gas-phase reaction ReI(CO)5 → Re(CO)5 + I; a collision-limit estimate on r2SCAN-D4//PBE0-D3(BJ) (remark: not checked against measurements); log10 of an upper bound on the high-pressure rate constant in s⁻¹ at 200 °C -9.7; log10 of an upper bound on the high-pressure rate constant in s⁻¹ at 300 °C -5.0; log10 of an upper bound on the high-pressure rate constant in s⁻¹ at 400 °C -1.7
EtOH adsorbed on α-cristobalite SiO2(101) with 4.9 single silanols per nm², associative (non-dissociative) adsorption at 0.61 nm⁻²; ωB97M-V//r2SCAN+rVV10 (remark: the same calculation in r2SCAN+rVV10 missed its lab check); adsorption energy (negative if bound) -0.81 eV
Ge (Fd-3m) with Tl on 0.781% of the Ge sites (3.4×10²⁰ cm⁻³), periodic array of neutral dopants, at the undoped r2SCAN lattice, no spin-orbit coupling, conduction band edge taken at L; LAK on r2SCAN geometries (remark: not checked against measurements); conduction band energy at the Γ point with respect to the CBM in the pristine host 0.032 eV; dopant-induced change in the offset of the zone-center conduction valley from the band edge -0.005 eV; position of the conduction band's Δ minimum (k = 0.81 ΓX) with respect to E_c before doping 0.300 eV; change in E_valley − E_c on doping for the conduction valley at k = 0.81 ΓX 0.002 eV
gaseous GaH3(thf), name: trihydrido(tetrahydrofuran)gallium; PBE0-D3(BJ)//ωB97X-D3(BJ) (remark: not checked against measurements; the ion is at best metastable); VDE of the anionic complex of weakly interacting fragments 1.24 eV
W(110) (clean surface), reaction Mo(NMe2)4 → Mo(NMe2)3* + NMe2* (Mo(NMe2)4 = tetrakis(dimethylamido)molybdenum) at a full inhibitor layer of aniline (bound by aniline → C6H6N* + ½ H2; 2.0 per nm²), in-plane cell area 1.48 nm²; r2SCAN+rVV10 (remark: its electronic state is in doubt); Mo–N distance between the reacting atoms in the transition state 2.61 Å; Mo–W distance between the reacting atoms in the transition state 2.92 Å; N–W distance between the reacting atoms in the transition state 2.24 Å
pristine TiN(100), C atom (bonded to 2 N, and to Ti of the surface) of intact adsorbed 1,3-dimethylimidazol-2-ylidene, adsorbed at an areal density of 0.86/nm²; RPBE ΔSCF on r2SCAN+rVV10 geometries (remark: not checked against measurements; the hole is probably overscreened in this small cell); core-level C 1s binding-energy shift (relative to C bonded to 2 N in gaseous IMe, after adding the adsorbate-free surface's work function) -1.65 eV
gaseous PtHMe3, name: hydridotrimethylplatinum; ωB97M-V without VV10//ωB97X-D3(BJ) (remark: not checked against measurements); average static electronic dipole polarizability 12.7 Å^3
SrCu4As2 (strontium copper arsenide) (space group #166), r2SCAN-optimized geometry; DFT (PBEsol); (ρ₀λ)_a, constant mean free path 23.8 ×10⁻¹⁶ Ω m²; ρλ along the c axis at constant λ 32.0 ×10⁻¹⁶ Ω m²; ρλ product (constant mean free path, from the direction-averaged conductivity) 26.0 ×10⁻¹⁶ Ω m²
gas-phase dissociative ionization e⁻ + AlMe(iPr) → Al(iPr)⁺ + CH3 + 2 e⁻; r2SCAN-D4//ωB97X-D3(BJ) (remark: not checked against measurements); reaction threshold energy from thermochemistry at 0 K 9.02 eV
gaseous Si(NMe2)4⁺, doublet, cation of: tetrakis(dimethylamino)silane; ωB97X-D3(BJ); Hirshfeld atomic charge of Si 0.50 e; min. Hirshfeld charge, single NMe2 ligand 0.01 e; maximum Hirshfeld charge among the dimethylamido ligands 0.24 e; Hirshfeld spin population on the Si atom 0.01; lowest Hirshfeld spin population of any NMe2 ligand 0.00; maximum integrated Hirshfeld spin density on one dimethylamino group 0.50
Cu(111) (clean surface), reaction Ru(EtCp)2 → Ru(EtCp)* + EtCp* (Ru(EtCp)2 = bis(ethylcyclopentadienyl)ruthenium) at a full inhibitor layer of hexanethiol (bound by HexSH → C6H13S* + ½ H2; 6.1 per nm²), in-plane cell area 1.48 nm²; optB88-vdW//r2SCAN+rVV10 (remark: not checked against measurements; from a constrained structure, not a true saddle; the inhibitors move aside, over an unknown barrier); transition-state energy referenced to the reactants at infinite separation 11.41 eV; ΔE‡ (from the adsorbed state) 11.99 eV; TS energy on the inhibited surface relative to that on the uninhibited surface, each at its best site 11.64 eV
OH-terminated α-Al2O3(0001) with 15.3 bridging OH nm⁻², band of the bend of OH bonded to two Al (the highest in wavenumber of 3 such; 6 modes per cell) at the reacting site before the step O-H* + Hf(MeCp)2Me(OMe) → O-Hf(MeCp)2(OMe)* + CH4, 1.4 nm² per periodic cell; rev-vdW-DF2 (remark: not checked against measurements); infrared intensity per cell for polarization perpendicular to the surface 50 km/mol